{"compound": "GeSi4C5", "space_group": "P3m1", "method": "PET-OMAD-S (machine-learned potential)", "volume per atom [Å³ per atom]": 11}